DFT results

Crystal & Space group & System & Functional & Result \\
\hline
MnY₂DyC₇ & Cmcm, No. 63 & - & DFT (PBE) & energy of formation 0.0 eV/atom \\
Sn₂NCl & R-3m, No. 166 & - & DFT-LDA & density of states within about 0.2 eV of the Fermi level 0.231 states/eV per atom; mean Fermi velocity 6.216 10⁵ m/s; shear modulus (Hill average) 20.74 GPa; Young's modulus (Hill average) 56.42 GPa; elastic constant C11 85.86 GPa; elastic constant C12 36.82 GPa \\
PdPtFeMn & Pmmm, No. 47 & - & SevenNet-l3i5 (machine-learned potential) & shear modulus (Hill average) 45.31 GPa; Young's modulus (Hill average) 122.5 GPa; highest zone-centre vibration of the computed cell 258.7 cm⁻¹; Poisson's ratio (Hill average) 0.352; longitudinal speed of sound in a polycrystal 4.097 km/s; transverse speed of sound in a polycrystal 1.959 km/s \\
Cd2Zn2S3Se & P3m1 & -1.5% biaxial strain in the (0001) plane & DFT (PBEsol) & energy relative to the unstrained cell 3.811 meV/atom; mean in-plane stress, positive in tension -1.659 GPa \\